{"compound": "NdCuS2", "space_group": "P21/c", "system": "antisite neodymium on the copper sublattice, at the allowed chemical potentials that minimize its formation energy", "method": "r2SCAN with HSE06 band edges", "formation energy with Fermi level at valence band top (charge +2) [eV]": 1.25}
{"compound": "SrAlO(BO3)", "space_group": "Pccn", "system": "(110)-oriented surface, outermost layer O, subsurface O and Al", "method": "r²SCAN", "outer atoms move out from slab middle (O) [Å]": -0.46}
{"compound": "ordered Sr0.5Ca0.5MoO4", "space_group": "I-4m2", "system": "(110)-oriented surface, outermost layer 2 O, subsurface CaMo, from the bulk band edges", "method": "HSE", "electron affinity [eV]": 3.84}
{"compound": "m-hafnium oxide", "system": "substitutional lanthanum impurity at the hafnium site next to a hydrogen interstitial", "method": "PBE0", "transition level above valence band (+1/0) [eV]": 0.89, "transition level above valence band (0/-2) [eV]": 4.57}
{"compound": "wurtzite aluminum nitride", "space_group": "P63mc", "system": "substitutional lithium impurity at the aluminum site next to a substitutional magnesium impurity at the aluminum site", "method": "HSE", "remark": "shallow levels aren't counted", "highest stable charge [e]": 1, "lowest stable charge [e]": -3}
{"compound": "SrRuO3", "space_group": "Pnma", "system": "dilute W solute", "method": "r²SCAN", "remark": "it replaces Ru", "heat of solution at saturation [eV]": 0.66, "change of volume [Å³ per solute atom]": 2.9}
{"compound": "Au3NbTe4", "space_group": "P-43m", "system": "W on Nb's site", "method": "r2SCAN+rVV10 with HSE06 band edges", "unpaired electrons (charge +1)": 0.00, "unpaired electrons (charge 0)": 1}
{"compound": "yttrium scandate (YScO3)", "space_group": "R-3", "system": "(0001)-oriented surface, outermost layer Sc, subsurface 3 O, from the bulk band edges", "method": "r²SCAN", "electron affinity [eV]": -0.79}
{"compound": "Ta2PdS6", "space_group": "C2/m", "system": "interstitial Pd, in the growth that favours it most", "method": "r2SCAN+rVV10 with HSE06 band edges", "remark": "further charges may be stable", "formation energy with Fermi level in mid gap [eV]": 0.27}
{"compound": "TiNbFe4", "space_group": "F-43m", "system": "(111) surface, ending in Fe over Nb", "method": "r²SCAN", "work function [eV]": 3.89}
{"compound": "half-Heusler HoPdBi", "system": "(111)-oriented surface, outermost layer Bi, subsurface Pd and, on the other side, outermost layer Ho, subsurface Pd", "method": "r²SCAN", "mean surface energy [J/m²]": 1.45, "mean tensile surface stress averaged over directions [N/m]": 0.8}
{"compound": "Cu2ZrF8", "space_group": "I222", "system": "(011)-oriented surface, outermost layer F, subsurface CuF", "method": "r²SCAN", "moment within spheres of topmost atoms (Cu) [μB]": 0.70}